* SrAu4Al8Si in I4/mmm, No. 139: r²SCAN spectral position of the reflectivity minimum 570 nm, reflectivity at the dip wavelength 34 %
* YNiIn in P-62m, No. 189: r²SCAN spectral position of the reflectivity minimum 630 nm, reflectivity at the dip wavelength 50 %
* BaPt2P2 in P4/nmm, No. 129: r²SCAN spectral position of the reflectivity minimum 600 nm, reflectivity at the dip wavelength 43 %
* Zr3PdZn2 in P4mm: r²SCAN spectral position of the reflectivity minimum 660 nm, reflectivity at the dip wavelength 52 %